When Nb3Mn5Co3Al (P3m1) is calculated with PET-OMat-S (machine-learned potential), the lowest ω_opt(Γ) (< 0 if imaginary) is 104.9 cm-1.
When PtBiS (P213) is calculated with hybrid DFT (HSE06), the lowest ω_opt(Γ) (< 0 if imaginary) is 57.12 cm-1.
When Sr2SnAs2 (Immm) is calculated with PET-OMAD-S (machine-learned potential), the lowest ω_opt(Γ) (< 0 if imaginary) is 80.15 cm-1.
We ran DFT (PBEsol) on MnIr2Sn (Fm-3m) and found that its lowest ω_opt(Γ) (< 0 if imaginary) is 124.7 cm-1.
We ran DFT (LDA) on dhcp aluminium (P6_3/mmc) (under biaxial strain of +0.75% in the (0001) plane) and found that its lowest ω_opt(Γ) (< 0 if imaginary) is 82.57 cm-1.
When IrCo2GeSi2 (Amm2) is calculated with PET-OMat-S (machine-learned potential), the lowest ω_opt(Γ) (< 0 if imaginary) is -46.37 cm-1.
We ran PET-OMat-S (machine-learned potential) on CoPt6Ni (P4/mmm) and found that its lowest ω_opt(Γ) (< 0 if imaginary) is 72.72 cm-1.
We ran PET-OMat-S+D3(BJ) (machine-learned potential) on CH3N3O2Se (P-1) (at 6 GPa) and found that its lowest ω_opt(Γ) (< 0 if imaginary) is 73.23 cm-1.
When C22H15Br2O6P (P1) is calculated with rVV10, the lowest ω_opt(Γ) (< 0 if imaginary) is 29.32 cm-1.
We ran DFT (PBEsol) on MgCrFe2B4 (Pmmm) and found that its lowest ω_opt(Γ) (< 0 if imaginary) is 158.2 cm-1.
We ran MACE-MPA-0 (machine-learned potential) on MoNi7 (Fm-3m) and found that its lowest ω_opt(Γ) (< 0 if imaginary) is 94.16 cm-1.
We ran DFT (PBEsol) on ordered Hf0.5Zr0.5OSe (Pmm2) (at p = 5 GPa) and found that its lowest ω_opt(Γ) (< 0 if imaginary) is 49.65 cm-1.
When Cd3Hg2Zn3S8 (P3m1) is calculated with PET-MAD-S 1.6+D3(BJ) (machine-learned potential), the lowest ω_opt(Γ) (< 0 if imaginary) is 15.76 cm-1.
We ran MACE-MPA-0 (machine-learned potential) on PrMgPO (R-3m) and found that its lowest ω_opt(Γ) (< 0 if imaginary) is 83.40 cm-1.
We ran SevenNet-0 (machine-learned potential) on Pb2H3Br (P-3m1) (remark: doubtful: it relaxed to a cell whose proportions differ from the given one's by over 8%) and found that its lowest ω_opt(Γ) (< 0 if imaginary) is -315.5 cm-1.
When Fe5B2 (C2/c) is calculated with SevenNet-l3i5 (machine-learned potential), the lowest ω_opt(Γ) (< 0 if imaginary) is 104.5 cm-1.
We ran DFT (PBEsol) on ZnSiO3 (R32) (-0.5% biaxial strain in the (0001) plane) and found that its lowest ω_opt(Γ) (< 0 if imaginary) is 91.06 cm-1, its relative permittivity ε_r (electronic contribution, averaged over directions) is 3.883, its directionally averaged long-wavelength refractive index is 1.970 and its refractive index difference n_e − n_o is -0.046. Measurements on unstrained ZnSiO3 (amorphous) find a refractive index of 1.65 (at 589 nm).
We ran PET-OMAD-S (machine-learned potential) on Hf3ScP4 (P3m1) and found that its lowest ω_opt(Γ) (< 0 if imaginary) is 81.49 cm-1.
When Hf2CrMn (Fm-3m) is calculated with SevenNet-l3i5 (machine-learned potential), the lowest ω_opt(Γ) (< 0 if imaginary) is 97.41 cm-1.
When CaSO (Imm2) is calculated with r²SCAN+D3(BJ)-ATM, the lowest ω_opt(Γ) (< 0 if imaginary) is 37.98 cm-1, the relative permittivity ε_r (electronic contribution, averaged over directions) is 4.087 and the directionally averaged long-wavelength refractive index is 2.022.
When PdAuCu2In8 (I4/mmm) is calculated with DFT (PBEsol), the lowest ω_opt(Γ) (< 0 if imaginary) is 66.13 cm-1.
We ran DFT (PBEsol) on Ti2Mo2Ru (I4/mmm) and found that its lowest ω_opt(Γ) (< 0 if imaginary) is 126.6 cm-1.
We ran DFT (PBEsol) on Zr4C2SbS (P-6m2) and found that its lowest ω_opt(Γ) (< 0 if imaginary) is 91.60 cm-1.
When C2H6Zn (P2_1/c) (at p = 4 GPa) is calculated with HSE06+D3, the lowest ω_opt(Γ) (< 0 if imaginary) is 67.06 cm-1.
We ran DFT (PBEsol) on Ca6Bi2O (Fm-3m) and found that its lowest ω_opt(Γ) (< 0 if imaginary) is 52.49 cm-1.
When H3PSe4 (Cm) is calculated with MACE-MPA-0+D3(BJ) (machine-learned potential), the lowest ω_opt(Γ) (< 0 if imaginary) is 11.35 cm-1.
We ran PET-MAD-S 1.6 (machine-learned potential) on Hf2RhHg3 (P4mm) and found that its lowest ω_opt(Γ) (< 0 if imaginary) is 45.73 cm-1.
We ran PET-OMAD-S (machine-learned potential) on Zr3InN (Pm-3m) and found that its lowest ω_opt(Γ) (< 0 if imaginary) is 135.5 cm-1.
When BaVI4 (P2/m) is calculated with PET-OMat-S+D3(BJ) (machine-learned potential), the lowest ω_opt(Γ) (< 0 if imaginary) is 44.13 cm-1.
When Co6Ni2AgAl6 (Fmmm) is calculated with PET-OMat-S (machine-learned potential), the lowest ω_opt(Γ) (< 0 if imaginary) is 98.39 cm-1.
We ran MACE-MPA-0 (machine-learned potential) on Hg8SeTe7 (Pmm2) and found that its lowest ω_opt(Γ) (< 0 if imaginary) is 22.18 cm-1.
We ran PET-OMat-S (machine-learned potential) on Sr2YScPd4Zn4 (C2/m) and found that its lowest ω_opt(Γ) (< 0 if imaginary) is 40.42 cm-1.